Simulation summary

Pd at an Ti site in a-TiSi, site-averaged
functional: RPBE on r²SCAN geometries
remark: not checked against measurements; a learned potential made the glass; some hops differ from the host atom's; sites were chosen for an easy hop of the host's atom
binding energy to a neighbouring Ti vacancy (positive if they attract): -0.01 eV